Computed values

We ran DFT (r2SCAN) on B<sub>4</sub>Mn<sub>3</sub>MoV<sub>2</sub> (Amm2) and found that its V 3d electron count per atom (filled states) is 3.9, its barycentre of the filled part of the V 3d band referenced to the Fermi energy is -2.49 eV, its Mo 4d electron count per atom (filled states) is 5.3, its barycentre of the filled part of the Mo 4d band referenced to the Fermi energy is -3.39 eV, its Mn 3d electron count per atom (filled states) is 5.7 and its barycentre of the filled part of the Mn 3d band referenced to the Fermi energy is -2.45 eV. We ran DFT (r2SCAN) on InO<sub>6</sub>Rb<sub>3</sub>Y<sub>2</sub> (C2/m) and found that its In 5p electron count per atom (filled states) is 0.8, its normalized first moment of the occupied In 5p projected density of states about the VBM is -2.18 eV, its O 2p electron count per atom (filled states) is 5.1 and its normalized first moment of the occupied O 2p projected density of states about the VBM is -1.04 eV. When Br<sub>8</sub>Cu<sub>3</sub>Pd (C2/m) is calculated with r²SCAN+U+rVV10, the Cu 3d electron count per atom (filled states) is 9.5, the normalized first moment of the occupied Cu 3d projected density of states about the VBM is -3.87 eV, the Pd 4d electron count per atom (filled states) is 8.9, the normalized first moment of the occupied Pd 4d projected density of states about the VBM is -1.90 eV, the Br 4p electron count per atom (filled states) is 5.4 and the normalized first moment of the occupied Br 4p projected density of states about the VBM is -2.74 eV. When C14 Ru<sub>2</sub>Sc is calculated with DFT (r2SCAN), the Sc 3d electron count per atom (filled states) is 1.7, the barycentre of the filled part of the Sc 3d band referenced to the Fermi energy is -2.12 eV, the Ru 4d electron count per atom (filled states) is 7.3 and the barycentre of the filled part of the Ru 4d band referenced to the Fermi energy is -2.82 eV. When C<sub>13</sub>H<sub>14</sub>O<sub>3</sub>S<sub>2</sub> (P2<sub>1</sub>) is calculated with r²SCAN+rVV10, the C 2p electron count per atom (filled states) is 2.9, the normalized first moment of the occupied C 2p projected density of states about the VBM is -4.68 eV, the H 1s electron count per atom (filled states) is 0.7, the normalized first moment of the occupied H 1s projected density of states about the VBM is -5.53 eV, the O 2p electron count per atom (filled states) is 4.7 and the normalized first moment of the occupied O 2p projected density of states about the VBM is -4.14 eV. We ran r²SCAN+rVV10 on Cs2SbH (Pnma) and found that its Cs 5p electron count per atom (filled states) is 6.0, its normalized first moment of the occupied Cs 5p projected density of states about the VBM is -9.38 eV, its Sb 5s electron count per atom (filled states) is 1.7, its normalized first moment of the occupied Sb 5s projected density of states about the VBM is -7.79 eV, its Sb 5p electron count per atom (filled states) is 4.3 and its normalized first moment of the occupied Sb 5p projected density of states about the VBM is -0.81 eV. When Ag<sub>4</sub>Au<sub>4</sub>In (I4/mmm) is calculated with DFT (r2SCAN), the Ag 4d electron count per atom (filled states) is 9.8, the barycentre of the filled part of the Ag 4d band referenced to the Fermi energy is -4.89 eV, the Au 5d electron count per atom (filled states) is 9.8, the barycentre of the filled part of the Au 5d band referenced to the Fermi energy is -4.43 eV, the In 5s electron count per atom (filled states) is 1.4 and the barycentre of the filled part of the In 5s band referenced to the Fermi energy is -6.21 eV. When NbW (Fd-3m) is calculated with DFT (r2SCAN), the Nb 4d electron count per atom (filled states) is 4.3, the barycentre of the filled part of the Nb 4d band referenced to the Fermi energy is -2.01 eV, the W 5d electron count per atom (filled states) is 4.9 and the barycentre of the filled part of the W 5d band referenced to the Fermi energy is -2.19 eV. When Ir<sub>5</sub>V<sub>4</sub>Zn (P4/mmm) is calculated with DFT (r2SCAN), the V 3d electron count per atom (filled states) is 3.8, the barycentre of the filled part of the V 3d band referenced to the Fermi energy is -2.39 eV, the Ir 5d electron count per atom (filled states) is 8.0, the barycentre of the filled part of the Ir 5d band referenced to the Fermi energy is -3.45 eV, the Zn 3d electron count per atom (filled states) is 10 and the barycentre of the filled part of the Zn 3d band referenced to the Fermi energy is -7.28 eV. We ran DFT (r2SCAN) on F<sub>2</sub>Li<sub>5</sub>PSe<sub>4</sub> (Amm2) and found that its P 3p electron count per atom (filled states) is 2.1, its normalized first moment of the occupied P 3p projected density of states about the VBM is -4.81 eV, its Se 4p electron count per atom (filled states) is 4.7, its normalized first moment of the occupied Se 4p projected density of states about the VBM is -2.20 eV, its F 2p electron count per atom (filled states) is 5.9 and its normalized first moment of the occupied F 2p projected density of states about the VBM is -4.74 eV. We ran r²SCAN+rVV10 on C<sub>4</sub>H<sub>12</sub>FNO<sub>4</sub>Os (Aem2) and found that its N 2p electron count per atom (filled states) is 3.7, its normalized first moment of the occupied N 2p projected density of states about the VBM is -7.08 eV, its H 1s electron count per atom (filled states) is 0.8, its normalized first moment of the occupied H 1s projected density of states about the VBM is -4.90 eV, its Os 5d electron count per atom (filled states) is 4.5 and its normalized first moment of the occupied Os 5d projected density of states about the VBM is -5.19 eV. We ran r²SCAN+U on CuO<sub>6</sub>Pd<sub>2</sub>Pt (Cmmm) and found that its Cu 3d electron count per atom (filled states) is 9.2, its barycentre of the filled part of the Cu 3d band referenced to the Fermi energy is -3.99 eV, its Pd 4d electron count per atom (filled states) is 8.0, its barycentre of the filled part of the Pd 4d band referenced to the Fermi energy is -4.43 eV, its Pt 5d electron count per atom (filled states) is 8.0 and its barycentre of the filled part of the Pt 5d band referenced to the Fermi energy is -3.48 eV. We ran DFT (r2SCAN) on Ca3Pd4Si2 (C2/m) and found that its Pd 4d electron count per atom (filled states) is 9.4, its barycentre of the filled part of the Pd 4d band referenced to the Fermi energy is -3.51 eV, its Si 3p electron count per atom (filled states) is 3.3 and its barycentre of the filled part of the Si 3p band referenced to the Fermi energy is -3.15 eV. We ran r²SCAN+rVV10 on C<sub>9</sub>H<sub>6</sub>Br<sub>3</sub>F<sub>6</sub>N<sub>3</sub>O<sub>4</sub>S<sub>2</sub> (P-1) and found that its F 2p electron count per atom (filled states) is 5.1 and its normalized first moment of the occupied F 2p projected density of states about the VBM is -6.41 eV. When MgRh<sub>4</sub>Sc<sub>3</sub> (R-3m) is calculated with DFT (r2SCAN), the Sc 3d electron count per atom (filled states) is 1.8, the barycentre of the filled part of the Sc 3d band referenced to the Fermi energy is -2.55 eV, the Rh 4d electron count per atom (filled states) is 8.5 and the barycentre of the filled part of the Rh 4d band referenced to the Fermi energy is -2.56 eV. When AuIrS<sub>3</sub>Sn (Cmcm) is calculated with DFT (r2SCAN), the Au 5d electron count per atom (filled states) is 9.6, the barycentre of the filled part of the Au 5d band referenced to the Fermi energy is -3.89 eV, the Sn 5s electron count per atom (filled states) is 1.5, the barycentre of the filled part of the Sn 5s band referenced to the Fermi energy is -6.92 eV, the Sn 5p electron count per atom (filled states) is 2.1 and the Ir 5d electron count per atom (filled states) is 7.5. When C6H9F6NdO9 (P-1) is calculated with r²SCAN+rVV10, the Nd 5d electron count per atom (filled states) is 1.1, the normalized first moment of the occupied Nd 5d projected density of states about the VBM is -3.66 eV, the H 1s electron count per atom (filled states) is 0.4, the normalized first moment of the occupied H 1s projected density of states about the VBM is -5.84 eV, the C 2p electron count per atom (filled states) is 1.8 and the normalized first moment of the occupied C 2p projected density of states about the VBM is -5.98 eV. We ran DFT (r2SCAN) on AmCrOS<sub>2</sub> (C2/m) and found that its O 2p electron count per atom (filled states) is 4.8, its normalized first moment of the occupied O 2p projected density of states about the VBM is -4.34 eV, its S 3p electron count per atom (filled states) is 4.6 and its normalized first moment of the occupied S 3p projected density of states about the VBM is -3.30 eV. When BaIn<sub>2</sub>SnZn (I4mm) is calculated with DFT (r2SCAN), the Ba 5p electron count per atom (filled states) is 6.0, the barycentre of the filled part of the Ba 5p band referenced to the Fermi energy is -14.21 eV, the Zn 3d electron count per atom (filled states) is 10, the barycentre of the filled part of the Zn 3d band referenced to the Fermi energy is -7.69 eV, the In 5s electron count per atom (filled states) is 1.4 and the barycentre of the filled part of the In 5s band referenced to the Fermi energy is -5.32 eV. We ran DFT (r2SCAN) on B<sub>2</sub>HfO<sub>6</sub>Sn (R-3) and found that its B 2p electron count per atom (filled states) is 1.0, its normalized first moment of the occupied B 2p projected density of states about the VBM is -5.54 eV, its O 2p electron count per atom (filled states) is 4.9 and its normalized first moment of the occupied O 2p projected density of states about the VBM is -3.86 eV. When AlBa<sub>5</sub>Ir<sub>2</sub>O<sub>11</sub> (Pnma) is calculated with DFT (r2SCAN), the O 2p electron count per atom (filled states) is 5.1 and the normalized first moment of the occupied O 2p projected density of states about the VBM is -3.34 eV. When rock-salt EuS is calculated with r²SCAN+rVV10, the Eu 5d electron count per atom (filled states) is 1.5, the Eu 4f electron count per atom (filled states) is 6.9, the barycentre of the filled part of the Eu 4f band referenced to the Fermi energy is -0.33 eV, the S 3p electron count per atom (filled states) is 4.6 and the barycentre of the filled part of the S 3p band referenced to the Fermi energy is -4.00 eV. When C<sub>3</sub>H<sub>5</sub>N<sub>5</sub>O (P2<sub>1</sub>/c) is calculated with r²SCAN+rVV10, the C 2p electron count per atom (filled states) is 1.8, the normalized first moment of the occupied C 2p projected density of states about the VBM is -5.64 eV, the H 1s electron count per atom (filled states) is 0.5, the normalized first moment of the occupied H 1s projected density of states about the VBM is -7.88 eV, the O 2p electron count per atom (filled states) is 4.7 and the normalized first moment of the occupied O 2p projected density of states about the VBM is -3.12 eV. When TlHg2Br5 (Cmcm) is calculated with r²SCAN+rVV10, the Tl 6s electron count per atom (filled states) is 2.0, the normalized first moment of the occupied Tl 6s projected density of states about the VBM is -3.51 eV, the Tl 6p electron count per atom (filled states) is 0.8, the Hg 5d electron count per atom (filled states) is 9.9, the normalized first moment of the occupied Hg 5d projected density of states about the VBM is -5.79 eV and the Br 4p electron count per atom (filled states) is 5.5.